Computed values

We ran DFT-LDA on rhombohedral Pb4ZnS2Te3 (R3m, #160) and found that its enthalpy of formation is -0.24 eV per atom.
We ran r2SCAN meta-GGA on tetragonal Al5P4As (I-4, #82) (at p = 1.5 GPa) and found that its V/N is 20.6 Å^3/atom.
When SrCaY4Ag4Au2 (Imm2) is calculated with GGA-PBEsol, the longitudinal sound velocity v_l (polycrystalline) is 3.634 km s⁻¹, the polycrystalline transverse sound velocity is 1.904 km s⁻¹ and the Debye characteristic temperature from elastic data is 220.7 K.
When trigonal GaAlBP3 (P3m1, #156) is calculated with r2SCAN meta-GGA, the m_e* is 0.43 m_0.
We ran GGA-PBEsol on Gd2BiO2 (I4/mmm) (-1% biaxial strain in the (001) plane) and found that its DOS near E_F (about ±0.2 eV) is 0.137 states/eV per atom, its spin polarization near E_F is -11.32 %, its maximum atom-resolved spin moment is 6.827 μ_B, its strain energy is 2.223 meV/atom and its average of the two in-plane principal stresses (tension taken as positive) is -1.786 GPa.
When cubic Cs2KRhCl6 (Fm-3m, #225) is calculated with GGA-PBEsol, the V/N is 29.1 Å^3/atom.
When monoclinic Na2Hf2O5 (C2/m, #12) (ε_[100] = +1.5%, uniaxial) is calculated with r2SCAN meta-GGA, the unit cell dimension a is 12.80 angstrom, the b-axis lattice constant is 3.826 angstrom, the c is 6.119 angstrom, the ρ is 5.353 g/cm^3, the average nearest-neighbor distance ⟨d_NN⟩ is 2.013 angstrom and the shortest bond length from O to its first coordination sphere is 1.875 angstrom.
We ran HSE06 hybrid DFT on GaAlNP (P3m1) and found that its elastic stiffness c44 is 58.94 GPa, its polycrystalline Poisson's ratio ν (Hill average) is 0.265, its hardness (Vickers, empirical estimate) is 10.19 GPa, its longitudinal sound velocity v_l (polycrystalline) is 7.381 km s⁻¹, its polycrystalline transverse sound velocity is 4.176 km s⁻¹ and its Debye characteristic temperature from elastic data is 558.2 K.